Formula  Symmetry  Method  Result  experiment
Na2IrAgH6  P-3m1  r2SCAN shifted to the HSE06 gap  refractive index at long wavelengths 1.91; electronic permittivity 3.66; refractive index at 589 nm 1.97; birefringence at long wavelengths 0.213; birefringence at 589 nm 0.248; Abbe number 22  -
AsF6NS2  C2/m  r2SCAN+rVV10 shifted to the HSE06 gap  refractive index at long wavelengths 1.92; electronic permittivity 3.69; refractive index at 589 nm 2.10; birefringence at long wavelengths 1.028; birefringence at 589 nm 1.379; onset of direct absorption at 1 per μm 3.33 eV  -
Br6Cd2Mn  P-31m  r2SCAN+U+rVV10 shifted to the HSE06 gap  refractive index at long wavelengths 1.98; electronic permittivity 3.93; refractive index at 589 nm 2.03; birefringence at long wavelengths 0.038; birefringence at 589 nm 0.042; Abbe number 27  -
SnNb(PO4)3  R3c  r2SCAN shifted to the HSE06 gap  refractive index at long wavelengths 1.70; electronic permittivity 2.90; refractive index at 589 nm 1.74; birefringence at long wavelengths 0.011; birefringence at 589 nm 0.013; Abbe number 29  -
CaK2O7P2  P2_1/c  r2SCAN shifted to the HSE06 gap  refractive index at long wavelengths 1.57; electronic permittivity 2.45; refractive index at 589 nm 1.58; birefringence at long wavelengths 0.020; birefringence at 589 nm 0.021; Abbe number 78  -
MoO6ScZr  P4_2nm  r2SCAN+U shifted to the HSE06 gap  refractive index at long wavelengths 2.32; electronic permittivity 5.40; refractive index at 589 nm 2.51; birefringence at long wavelengths 0.014; birefringence at 589 nm 0.068; onset of direct absorption at 1 per μm 2.18 eV  -
Cl2Cu2O6Se2Sr  P2_1  r2SCAN shifted to the HSE06 gap  refractive index at long wavelengths 1.87; electronic permittivity 3.51; refractive index at 589 nm 1.92; birefringence at long wavelengths 0.038; birefringence at 589 nm 0.042; Abbe number 26  -
AgGaSnTe4  I-4  r2SCAN+rVV10 shifted to the HSE06 gap  refractive index at long wavelengths 3.19; electronic permittivity 10.2; refractive index at 589 nm 4.23; birefringence at long wavelengths 0.023; birefringence at 589 nm 0.031; onset of direct absorption at 1 per μm 1.49 eV  -
B2K3Nb3O12  P-62m  r2SCAN shifted to the HSE06 gap  refractive index at long wavelengths 2.01; electronic permittivity 4.05; refractive index at 589 nm 2.08; birefringence at long wavelengths 0.050; birefringence at 589 nm 0.061; Abbe number 20  -
CoRhSb2Zr2  Pm  r2SCAN shifted to the HSE06 gap  refractive index at long wavelengths 3.95; electronic permittivity 15.6; refractive index at 589 nm 5.23; birefringence at long wavelengths 0.015; birefringence at 589 nm 0.065; onset of direct absorption at 1 per μm 1.99 eV  -
AgBr4LiPb  Imma  r2SCAN shifted to the HSE06 gap with spin–orbit coupling  refractive index at long wavelengths 2.10; electronic permittivity 4.39; refractive index at 589 nm 2.20; birefringence at long wavelengths 0.054; birefringence at 589 nm 0.059; Abbe number 13  -
tetragonal F2Zn  -  r2SCAN shifted to the HSE06 gap  refractive index at long wavelengths 1.50; electronic permittivity 2.25; refractive index at 589 nm 1.51; birefringence at long wavelengths 0.024; birefringence at 589 nm 0.024; Abbe number 88  refractive index = 1.497 (rutile, single crystal)
Tl5YF8  I-4  r2SCAN shifted to the HSE06 gap  refractive index at long wavelengths 1.98; electronic permittivity 3.93; refractive index at 589 nm 2.05; birefringence at long wavelengths 0.015; birefringence at 589 nm 0.019; Abbe number 19  -
Ac2F2STe  P-3m1  r2SCAN shifted to the HSE06 gap  refractive index at long wavelengths 2.32; electronic permittivity 5.38; refractive index at 589 nm 2.46; birefringence at long wavelengths 0.085; birefringence at 589 nm 0.070; onset of direct absorption at 1 per μm 2.40 eV  -
Ba4CeS6  R-3c  r2SCAN+rVV10 shifted to the HSE06 gap  refractive index at long wavelengths 2.26; electronic permittivity 5.12; refractive index at 589 nm 2.43; birefringence at long wavelengths 0.020; birefringence at 589 nm 0.018; onset of direct absorption at 1 per μm 2.79 eV  -
Br12S2Zr  R-3m  r2SCAN+rVV10 shifted to the HSE06 gap  refractive index at long wavelengths 2.24; electronic permittivity 5.00; refractive index at 589 nm 2.51; birefringence at long wavelengths 0.350; birefringence at 589 nm 0.501; onset of direct absorption at 1 per μm 2.79 eV  -
C13H12O3  P21  r2SCAN+rVV10 shifted to the HSE06 gap  refractive index at long wavelengths 1.76; electronic permittivity 3.10; refractive index at 589 nm 1.81; birefringence at long wavelengths 0.301; birefringence at 589 nm 0.355; Abbe number 19  -
Se3Tl2Zr  P2_1/m  r2SCAN+rVV10 shifted to the HSE06 gap  refractive index at long wavelengths 3.17; electronic permittivity 10.1; refractive index at 589 nm 3.83; birefringence at long wavelengths 0.132; birefringence at 589 nm 0.509; onset of direct absorption at 1 per μm 1.33 eV  -
Ag2GeMn2S6  C2/m  r2SCAN shifted to the HSE06 gap  refractive index at long wavelengths 3.46; electronic permittivity 12.0; refractive index at 589 nm 3.14; birefringence at long wavelengths 0.581; birefringence at 589 nm 1.182; onset of direct absorption at 1 per μm 1.07 eV  -
Br2Cl4Tl2Zr  C2/m  r2SCAN+rVV10 shifted to the HSE06 gap  refractive index at long wavelengths 2.06; electronic permittivity 4.25; refractive index at 589 nm 2.14; birefringence at long wavelengths 0.007; birefringence at 589 nm 0.009; Abbe number 19  -
Br2SeSr2  R-3m  r2SCAN+rVV10 shifted to the HSE06 gap  refractive index at long wavelengths 1.90; electronic permittivity 3.61; refractive index at 589 nm 1.96; birefringence at long wavelengths 0.033; birefringence at 589 nm 0.040; Abbe number 23  -
O6V2Zn  P-1  r2SCAN shifted to the HSE06 gap  refractive index at long wavelengths 2.28; electronic permittivity 5.20; refractive index at 589 nm 2.38; birefringence at long wavelengths 0.132; birefringence at 589 nm 0.153; Abbe number 18  -
Na3Sc2SbSe6  C2/m  r2SCAN shifted to the HSE06 gap  refractive index at long wavelengths 2.71; electronic permittivity 7.35; refractive index at 589 nm 3.05; birefringence at long wavelengths 0.305; birefringence at 589 nm 0.506; onset of direct absorption at 1 per μm 2.73 eV  -
AgCrF4  Pmna  r2SCAN+U shifted to the HSE06 gap  refractive index at long wavelengths 1.65; electronic permittivity 2.71; refractive index at 589 nm 1.67; birefringence at long wavelengths 0.067; birefringence at 589 nm 0.075; Abbe number 43  -
AsAuCsRb  Ama2  r2SCAN+rVV10 shifted to the HSE06 gap  refractive index at long wavelengths 2.62; electronic permittivity 6.87; refractive index at 589 nm 3.26; birefringence at long wavelengths 0.485; birefringence at 589 nm 1.011; onset of direct absorption at 1 per μm 1.84 eV  -
AgF3OTe  P4_2/n  r2SCAN shifted to the HSE06 gap  refractive index at long wavelengths 1.81; electronic permittivity 3.28; refractive index at 589 nm 1.84; birefringence at long wavelengths 0.023; birefringence at 589 nm 0.025; Abbe number 34  -
DyNd2S6Tl3  C2/m  r2SCAN+rVV10 shifted to the HSE06 gap  refractive index at long wavelengths 2.59; electronic permittivity 6.70; refractive index at 589 nm 2.78; birefringence at long wavelengths 0.043; birefringence at 589 nm 0.055; onset of direct absorption at 1 per μm 3.01 eV  -
CoS  P4/m  r2SCAN shifted to the HSE06 gap  refractive index at long wavelengths 2.69; electronic permittivity 7.25; refractive index at 589 nm 3.17; birefringence at long wavelengths 0.093; birefringence at 589 nm 0.101; onset of direct absorption at 1 per μm 2.55 eV  -
Tl2GaCrCl6  P-1  r2SCAN+U+rVV10 shifted to the HSE06 gap  refractive index at long wavelengths 2.37; electronic permittivity 5.64; refractive index at 589 nm 3.34; birefringence at long wavelengths 0.058; birefringence at 589 nm 0.492; onset of direct absorption at 1 per μm 1.92 eV  -
Rb3Sc3USe8  R-3m  r2SCAN+rVV10 shifted to the HSE06 gap  refractive index at long wavelengths 2.30; electronic permittivity 5.27; refractive index at 589 nm 2.57; birefringence at long wavelengths 0.242; birefringence at 589 nm 0.559; onset of direct absorption at 1 per μm 2.13 eV  -
PaS8Sc3Tl3  R-3m  r2SCAN+rVV10 shifted to the HSE06 gap  refractive index at long wavelengths 2.74; electronic permittivity 7.52; refractive index at 589 nm 2.70; birefringence at long wavelengths 0.019; birefringence at 589 nm 0.058; onset of direct absorption at 1 per μm 0.98 eV  -
BEu2IN2  P2_1/m  r2SCAN shifted to the HSE06 gap  refractive index at long wavelengths 2.20; electronic permittivity 4.85; refractive index at 589 nm 2.51; birefringence at long wavelengths 0.056; birefringence at 589 nm 0.081; onset of direct absorption at 1 per μm 2.35 eV  -